| crystal | symmetry | system | theory | remark | result |
|---|---|---|---|---|---|
| wurtzite AlN | P63mc | Ca on Al's site next to Zn on Al's site, charge 0, spin 1, about C1 symmetry, nucleus: Al with 4 N at 1.86 to 1.88 Å, 5.32 Å from the atom with the most spin | r²SCAN on HSE06 geometries | - | ²⁷Al quadrupolar coupling constant -3.48 MHz; atomic spin population (Voronoi partitioning) -0.003 electrons |
| alpha-Al2O3 | R-3c | Zn–Zn defect pair (Zn_Al–Zn_Al), charge -1, spin 1/2, about C1 symmetry, nucleus: Al with 6 O at 1.86 to 1.97 Å, 1.86 Å from the atom with the most spin | HSE06 | HSE06, which gave the structure, may spread the hole too far | ²⁷Al quadrupolar coupling constant -1.71 MHz; asymmetry parameter η 0.47; atomic spin population (Voronoi partitioning) -0.004 electrons; s contribution to the site's PAW-sphere spin magnetisation -0.002 electrons; integrated p spin density inside the atomic PAW sphere -0.003 electrons; d contribution to the site's PAW-sphere spin magnetisation -0.001 electrons |